Formula & System & Method & Remark & Result \\
\hline
gas-phase reaction Co(iPr-amd)2 → Co(iPr-amd)(CH3) + CH3CH(CH3)NC(CH3)NCHCH3 & iPr-amd: N,N'-diisopropylacetamidinate & optB88-vdW//PBE0-D3(BJ) & the same calculation in ωB97M-V missed its lab check on main-group barriers; the saddle lies below the separated products & activation enthalpy at 298 K (one step) 182.5 kJ mol⁻¹ \\
tailed-C7 adsorbed on Mo(110) & tailed-C7: a ring of six bare carbon atoms with a seventh on it & RPBE//rev-vdW-DF2 & the same calculation in rev-vdW-DF2 missed its lab check & ΔE_form (ref. CH4(g) and H2(g)) 10.91 eV \\
reaction AlBr2I(g) → AlBr2(g) + I(g) & - & PBE0-D3(BJ)//ωB97X-D3(BJ) & not checked against measurements & BDE at 0 K 3.33 eV \\
non-polar orthorhombic (Pbcn) HfO2 with Gd on 3.12% of the cation sites and Ta on 3.12% of the cation sites & stress-free, one quasi-random Hf30GdTaO64 cell & HSE06 on r2SCAN+rVV10 geometries & not checked against measurements; 4f levels left out & calculated band-gap energy (counting any defect levels) 5.98 eV \\